DFT results

formula & space group & system & functional & remark & result \\
\hline
Bi₂SnMg & I4̄2d, #122 & (110) slab & r²SCAN+rVV10 & - & ionization potential 4.6 eV \\
magnesium metasilicate & Pbcn, no. 60 & silicon self-interstitial & r²SCAN, against HSE06's band edges & - & position of the defect's donor level below E$_{CBM}$ 2.75 eV; acceptor level above the VBM 5.33 eV; deepest defect level measured from the nearest band edge 2.75 eV \\
(121)-oriented NbNi$_{4}$ surface & I4/m, no. 87 & spin polarization neglected & r2SCAN & - & workfunction 4.8 eV \\
Sr2MgAl3 & Cm & - & r2SCAN & - & total magnetic moment per atom 0.0 μ_B/atom \\
(102)-oriented ZnIn$_{2}$GeN$_{4}$ surface & I-42m, no. 121 & - & r2SCAN & - & specific surface energy 1.7 J/m² \\
LaPdSbO6 & P312 & - & HSE06 & - & calculated energy band gap 3.5 eV \\
GaGeO$_{3}$ & P-31m, no. 162 & - & G0W0 with spin-orbit coupling & - & calculated energy band gap 4.8 eV \\
SrAc5Se8 & I-4 & - & r²SCAN+rVV10 & - & total magnetic moment per atom 0.0 μ_B/atom \\
(11-21)-oriented Zn$_{2}$Ga$_{2}$O$_{5}$ surface & P6$_{3}$/mmc, no. 194 & - & r2SCAN & - & specific surface energy 1.2 J/m² \\
BaNi$_{3}$Si$_{2}$ & P6$_{3}$/mmc, no. 194 & - & PBEsol & - & average volume per atom 16 Å3/atom \\
Sc16Cu32AgGa15 & Im-3m & - & r2SCAN & - & compression modulus 119 GPa \\
Cu2PS4 & I-4 & (001) surface & r2SCAN & - & specific surface energy 0.4 J/m² \\
IrPt$_{2}$ & P-3m1, no. 164 & neutral missing platinum atom & r2SCAN & - & vacancy-induced change in total magnetic moment 0.00 Bohr magnetons \\
WTe$_{3}$O$_{12}$ & R-3c, no. 167 & - & HSE06 & - & calculated energy band gap 3.8 eV \\
Ca$_{2}$Al$_{3}$Si & P6/mmm, no. 191 & - & r2SCAN & - & total magnetic moment per atom 0.0 μ_B/atom \\
Ge2Se3 & P21/c & - & evGW0 from r²SCAN & - & E$_{g}$^dir (evGW₀) 2.16 eV \\
Ca$_{7}$AlIr$_{16}$O$_{48}$ & Cm, no. 8 & - & r2SCAN & - & average volume per atom 13 Å3/atom \\
ordered Mg$_{0.25}$Cd$_{0.75}$S & P-43m, no. 215 & - & the study of doping limits (r²SCAN, against HSE06's band edges) & - & n-type dopability limit below the conduction-band minimum (CBM) -0.67 eV; p-type doping limit relative to the valence band maximum 0.24 eV \\
orthorhombic perovskite lanthanum indium oxide & - & - & r2SCAN & - & formation energy -2.8 eV atom⁻¹ \\
Ta3Ga & Cmcm & - & r2SCAN & - & average volume per atom 17 Å3/atom \\
Sc5Zr3N8 & R-3m & - & PBEsol & - & shear modulus 176 GPa; elastic modulus (E) 422 GPa \\
Li3PS4 & I-42m & - & r²SCAN+rVV10 & - & formation energy -1.1 eV atom⁻¹ \\
(-111)-oriented Cu$_{7}$V$_{6}$O$_{19}$ surface & P-1, no. 2 & - & r²SCAN+U+rVV10 & may be polar & specific surface energy 1.0 J/m² \\
(151)-oriented HoTlIn surface & Cmmm, no. 65 & - & r2SCAN & perhaps lowered by a distortion & specific surface energy 0.9 J/m² \\